Cs2CuVS4 (space group Fddd, No. 70) was studied in r²SCAN+rVV10, where its minimum directional electron effective mass equals 1.81 m_e, its largest principal value of the conduction-band effective mass tensor equals 4.89 m_e, its conduction-band density of states effective mass equals 3.32 m_e, its splitting between the lowest and next conduction bands at the conduction band minimum equals 0.11 eV, its smallest splitting between the lowest and next conduction bands near the conduction band minimum equals 0.00 eV and its minimum eigenvalue of the hole effective-mass tensor equals 0.91 m_e.

PbCdTi2O6 (space group P-3, No. 147) was studied in DFT-r2SCAN, where its magnetic moment per atom equals 0.00 μB/atom.

Within DD-r²SCANH with spin-orbit coupling, SrIn2Te2Cl2 (space group P3m1, No. 156) is found to have a DD-r²SCANH E_g(min. direct) − E_g(fundamental) of 0.00 eV.

Pa2UMo (space group Fm-3m, No. 225) was studied in DFT-PBE, where its magnetic moment per atom equals 0.71 μB/atom.

In experiments on SnBr2 (Pnma), the formation enthalpy is -256.9 kJ/mol (298 K). Within r²SCAN+rVV10, SnBr2 (space group Pnma) is found to have a formation enthalpy of -0.81 eV atom⁻¹.

Within DFT-PBE, Co2TaSn (space group I4/mmm, No. 139) is found to have a ρ of 11.88 g/cc, an energy relative to competing phases of 109 meV/atom, an energy of cohesion of 5.46 eV atom⁻¹ and an electronic density of states at the Fermi level N(E_F) of 0.45 per eV per atom.

Within DFT-r2SCAN, HgTiTe2 (space group P-3m1) is found to have a ρ of 6.83 g/cc, an energy relative to competing phases of 31 meV/atom, an energy of cohesion of 3.01 eV atom⁻¹ and an electronic density of states at the Fermi level N(E_F) of 0.31 per eV per atom.

In experiments on HgI2 (P42/nmc), the band gap is 2.1 eV (tetragonal (red), single crystal). Within r²SCAN+rVV10, alpha-HgI2 (space group P4_2/nmc, No. 137) is found to have a calculated VBM–CBM gap of 1.46 eV.

Li2SnF6 (space group Cmce, No. 64) was studied in DFT-PBE, where its formation enthalpy equals -2.71 eV atom⁻¹.

Within DFT-PBE, TlAgTe (space group P6_3/mmc, No. 194) is found to have a ρ of 7.76 g/cc, an energy relative to competing phases of -14 meV/atom, an energy of cohesion of 2.53 eV atom⁻¹ and an electronic density of states at the Fermi level N(E_F) of 0.00 per eV per atom.

Within DFT-r2SCAN, SrCoRhSi2 (space group P4/nmm) (no spin) is found to have a formation enthalpy of -0.70 eV atom⁻¹.

GdGaAl (space group P-6m2, No. 187) was studied in DFT-r2SCAN, where its shear modulus equals 54 GPa and its tensile modulus equals 129 GPa.

Within DFT-r2SCAN, La2Fe3Co3Ge2 (space group P-4m2) is found to have a ρ of 7.48 g/cc, an energy of cohesion of 4.48 eV atom⁻¹ and an electronic density of states at the Fermi level N(E_F) of 0.854 per eV per atom.

Within r²SCAN+rVV10, TaNiB (space group Cmcm, No. 63) is found to have an atomic volume of 10.9 A^3/atom.

BaMgHg2O4 (space group I4/mcm) was studied in DFT-HSE06, where its calculated smallest direct band-gap energy E_g,dir equals 3.45 eV.

Within r²SCAN+rVV10, RbTlTe2 (space group I-4, No. 82) is found to have an atomic volume of 36.1 A^3/atom.

CuPd2Cl6 (space group P2_1/c, No. 14) was studied in r²SCAN+rVV10, where its highest magnetic moment on any atom equals 0.53 μB, its μ_0M_s equals 0.00 T and its min(E_non-FM) − E_FM equals -2.4 meV per magnetic atom.

Within DFT-r2SCAN, LiCo3Rh4 (space group Im-3m) is found to have a highest magnetic moment on any atom of 2.36 μB, a μ_0M_s of 1.23 T, a Fermi-level spin polarization magnitude of 66 % and a min(E_non-FM) − E_FM of 208 meV per magnetic atom.

SCl2 (space group P2_1, No. 4) was studied in r²SCAN+rVV10, where its lattice energy U_L equals 51.0 kJ mol⁻¹ and its lattice energy without the van der Waals correction equals 22.7 kJ mol⁻¹.

Within r²SCAN+rVV10, CsSn2I5 (space group Cmmm, No. 65) is found to have a magnetic moment per atom of 0.00 μB/atom.

BaTiTeO6 (space group P312, No. 149) was studied in DFT-PBE, where its magnetic moment per atom equals 0.00 μB/atom.

Within DFT-PBE, Li5AlSi2 (space group Pmmn, No. 59) is found to have a magnetic moment per atom of 0.00 μB/atom.

Tl2Hg3S4 (space group P3m1) was studied in r²SCAN+rVV10, where its magnetic moment per atom equals 0.00 μB/atom.

ScMnSi (space group P-62m, No. 189) was studied in DFT-PBE, where its formation enthalpy equals -0.61 eV atom⁻¹.

K2NaInAs2 (space group Ibam, No. 72) (temperature: 300, doping: 20) was studied in a constant relaxation time in r²SCAN with spin-orbit coupling, where its thermopower at room temperature for electron doping of 10²⁰ cm⁻³ within the constant scattering time approximation equals -34 μV K⁻¹ and its thermopower at room temperature for hole doping of 10²⁰ cm⁻³ within the constant scattering time approximation equals 168 μV K⁻¹.

GaCrCl3 (space group Cc, No. 9) was studied in r²SCAN+U, where its ρ equals 3.13 g/cc.

Rb2Y2NF5 (space group P4/mmm, No. 123) was studied in DFT-r2SCAN, where its ρ equals 4.24 g/cc and its energy of cohesion equals 5.12 eV atom⁻¹.

YCu2(10-11) surface (space group P6/mmm, No. 191) was studied in DFT-r2SCAN, where its E_surf equals 1.21 J/m^2.

Within vdW-DF3-opt2, LiGaS2 (space group P-4m2, No. 115) is found to have a formation enthalpy of -1.06 eV atom⁻¹.

ZnNi2Co2O5 (space group R-3m, No. 166) was studied in r²SCAN+U, where its K_0 equals 201 GPa, its shear modulus equals 88 GPa and its tensile modulus equals 230 GPa.

Within DFT-r2SCAN, LuPtIn2 (space group Cmcm, No. 63) is found to have a calculated VBM–CBM gap of 0.00 eV.

Within PBE+U, Li2MnFeO4 (space group C2/c) is found to have a highest magnetic moment on any atom of 3.88 μB, a μ_0M_s of 0.00 T and a min(E_non-FM) − E_FM of -52 meV per magnetic atom.